First-principles data

Within DFT-PBE, substitutional Pt (Pt_Pd) in palladium [Fm-3m, #225] (site fraction 1/27) (remark: doubtful: the average over energy may be far from the value at the Fermi level itself, and can even change the other way) is found to have a density of states within about 0.4 eV of the Fermi energy of 1.639 states/eV per atom.
Co substituting for Cu (site 2 of 3) in PtCu [P3m1] (16.7% Co) was studied in DFT (LDA), where its density of states within about 0.4 eV of the Fermi energy equals 0.735 states/eV per atom, its spin polarisation near the Fermi level equals -21.84 %, its total spin magnetic moment of the cell equals 2.12 μB and its maximum atom-resolved spin moment equals 1.695 μB.
A neutral interstitial H atom (H_i) in WNbS3Se [P3m1, #156] (supercell of 24 atoms) was studied in DFT (r2SCAN), where its density of states within about 0.4 eV of the Fermi energy equals 0.277 states/eV per atom.
Within DFT (LDA), N incorporated on the C sublattice (N_C) in Hf2CSn MAX phase [P63/mmc, #194] (site fraction 1/8) (remark: doubtful) is found to have a density of states within about 0.4 eV of the Fermi energy of 0.315 states/eV per atom.
Within DFT (r2SCAN), Zr substituting for Nb in A15 Nb3Sn [Pm-3n] (4.17% Zr) (remark: doubtful: the average over energy may be far from the value at the Fermi level itself, and can even change the other way) is found to have a density of states within about 0.4 eV of the Fermi energy of 1.102 states/eV per atom.
Within WC, ordered In0.75Al0.25Sb0.75P0.25 [Pmm2, #25] is found to have a density of states within about 0.4 eV of the Fermi energy of 0.053 states/eV per atom.
Within DFT-PBEsol, a neutral missing Sn atom (V_Sn) in SnNbS2 [P63/mmc, #194] (supercell of 32 atoms) is found to have a density of states within about 0.4 eV of the Fermi energy of 0.411 states/eV per atom.
Within DFT-PBEsol, In substituting for Ge (site 1 of 7) in PbGe7 [P3m1] (1 in 28) is found to have a density of states within about 0.4 eV of the Fermi energy of 0.137 states/eV per atom.
Within revTPSS, Zn substituting for Al in Al [Fm-3m] (1 in 27) is found to have a density of states within about 0.4 eV of the Fermi energy of 0.368 states/eV per atom.
WTe2 [Pmn21] was studied in r2SCAN+rVV10, where its density of states within about 0.4 eV of the Fermi energy equals 0.250 states/eV per atom.
Within SCAN, Au substituting for Pd in PtPdSi2 [Pmn21] (1 in 8) is found to have a density of states within about 0.4 eV of the Fermi energy of 0.278 states/eV per atom.
A neutral H interstitial in Zr2CSi [Pmc21] (32-atom cell) was studied in DFT-PBEsol, where its density of states within about 0.4 eV of the Fermi energy equals 0.318 states/eV per atom.
Within LAK, Ru2CoNiAl2 [P2/m] is found to have a density of states within about 0.4 eV of the Fermi energy of 0.693 states/eV per atom, a spin polarisation near the Fermi level of -14.03 % and a maximum atom-resolved spin moment of 1.751 μB.
alpha-WB [I41/amd] was studied in DFT-PBE, where its density of states within about 0.4 eV of the Fermi energy equals 0.321 states/eV per atom.
Within LDA+SOC, PtHfSe4 [P-3m1, #164] is found to have a density of states within about 0.4 eV of the Fermi energy of 0.173 states/eV per atom.
Within DFT (r2SCAN), Bi incorporated on the Sn sublattice (Bi_Sn) in PtSnTe4 [P2/m, #10] (site fraction 1/4) is found to have a density of states within about 0.4 eV of the Fermi energy of 0.386 states/eV per atom.